Crystal & Space group & Functional & Average bond length from I to its 6 closest atoms [Å] \\
\hline
Sn$_4$O$_2$F$_2$IBr & Cmm2 & r2SCAN meta-GGA & 3.584 \\